Computed values

[BLYP] IrMoO5 (Amm2), Nb-for-Mo substitution (NbMo), on 1 of 4 sublattice sites (remark: doubtful: the average over energy may be far from the value at the Fermi level itself, and can even change the other way): density of states within about 0.4 eV of the Fermi level = 0.276 states/eV per atom
[GAM] gamma-MoC (P-6m2), P substituting for C, 1 in 18: density of states within about 0.4 eV of the Fermi level = 0.238 states/eV per atom
[PBEsol] ZrFe4Au (F-43m), Mn-for-Fe substitution (MnFe), on 1 of 16 sublattice sites: density of states within about 0.4 eV of the Fermi level = 0.958 states/eV per atom, spin polarisation near the Fermi level = -30.13 %, net spin moment of the cell = 29.63 μB, largest spin moment on one atom = 2.030 μB
[PBEsol] SrRh4Si3 (P4/mmm), neutral Si-on-Rh antisite, 32-atom cell: density of states within about 0.4 eV of the Fermi level = 0.376 states/eV per atom
[PBEsol] Rh4Ge3Si (Pm): density of states within about 0.4 eV of the Fermi level = 0.424 states/eV per atom
[HSE06] LaCo4Al (P-6m2), Ge substituting for Al, 1 in 6 (remark: doubtful: the cell isn't fully relaxed): density of states within about 0.4 eV of the Fermi level = 0.405 states/eV per atom, spin polarisation near the Fermi level = -9.90 %, net spin moment of the cell = 39.42 μB, largest spin moment on one atom = 2.229 μB
[HISS] TiSn2PtSe8 (P1), neutral Sn-on-Se antisite (site 3 of 8), 24-atom cell (remark: doubtful: the run may have ended in a false, metastable or unconverged electronic or spin state): density of states within about 0.4 eV of the Fermi level = 0.189 states/eV per atom
[GFN1-xTB (tight binding)] Ti2NbMoSe8 (P1), S-for-Se substitution (SSe) (site 1 of 4), on 1 of 32 sublattice sites: density of states within about 0.4 eV of the Fermi level = 0.938 states/eV per atom
[r2SCAN] MnFe4Co3 (R-3m), neutral Mn vacancy, 32-atom cell: density of states within about 0.4 eV of the Fermi level = 0.486 states/eV per atom, spin polarisation near the Fermi level = -42.86 %, largest spin moment on one atom = 3.349 μB
[optPBE-vdW] Ta5Rh (Cmmm): density of states within about 0.4 eV of the Fermi level = 0.808 states/eV per atom
[r2SCAN+rVV10] Y2RhGa6 (P-3): density of states within about 0.4 eV of the Fermi level = 0.513 states/eV per atom
[N12] Pd9GaSn2 (I4mm): density of states within about 0.4 eV of the Fermi level = 0.398 states/eV per atom
[rev-vdW-DF2] Zr2Se3Te (Cc): density of states within about 0.4 eV of the Fermi level = 0.193 states/eV per atom
[PBEsol] Sc3Pd2Zn7 (C2/m), Pt-for-Pd substitution (PtPd), on 1 of 6 sublattice sites: density of states within about 0.4 eV of the Fermi level = 0.758 states/eV per atom
[HSE06] Ti2CoIn (P-1): density of states within about 0.4 eV of the Fermi level = 0.567 states/eV per atom
[r2SCAN] Ba4Ni (Fdd2), neutral Ba vacancy (14-fold site), 30-atom cell: density of states within about 0.4 eV of the Fermi level = 0.986 states/eV per atom
[r2SCAN+D3(BJ)] Au2CuSn3 (P6_322): density of states within about 0.4 eV of the Fermi level = 0.330 states/eV per atom
[PBEsol] TaMn4Rh (F-43m), vanadium-for-Mn substitution, on 1 of 16 sublattice sites (remark: doubtful: the average over energy may be far from the value at the Fermi level itself, and can even change the other way): density of states within about 0.4 eV of the Fermi level = 1.207 states/eV per atom
[AM05] Sr2TaNbO6 (P4/mmm): density of states within about 0.4 eV of the Fermi level = 0.228 states/eV per atom
[LDA] Ti5C3P2 (R-3m), neutral H interstitial, 40-atom cell: density of states within about 0.4 eV of the Fermi level = 0.396 states/eV per atom
[LDA] Cu2HfP2 (P-3m1), Sc substituting for Hf, 1 in 6: density of states within about 0.4 eV of the Fermi level = 0.149 states/eV per atom
[r2SCAN] SrMg9Y2 (R-3m): density of states within about 0.4 eV of the Fermi level = 0.759 states/eV per atom
[LAK] Mg3CdB8 (P6/mmm): density of states within about 0.4 eV of the Fermi level = 0.197 states/eV per atom
[r2SCAN] Fe4Ni5PtCu2 (I4/mmm): density of states within about 0.4 eV of the Fermi level = 0.670 states/eV per atom, spin polarisation near the Fermi level = -57.32 %, largest spin moment on one atom = 2.934 μB